First-principles data

| compound | case | theory | remark | result |
|---|---|---|---|---|
| adsorbate-free wurtzite ZnO(10-10) | top Zn atom (originally bonded to 3 O) carrying 2 Cl and 2 THF (the surface has 2 H on its O atoms), 1.34 nm² supercell | r²SCAN+rVV10 | a state may be metastable | q_Bader(Zn) 1.32 e; summed ligand Bader charge -1.22 e; outward displacement Δz of the zinc atom 2.33 Å; shortest surface bond of the Zn atom 1.95 Å; remaining back-bond count of the Zn atom to the surface 1 |
| monoclinic ZrO2 | Zn_Zr defect | r²SCAN | this charge state isn't settled | Q_Bader(Zn), q = +2 1.42 e; Q_Bader(Zn), q = +1 1.40 e |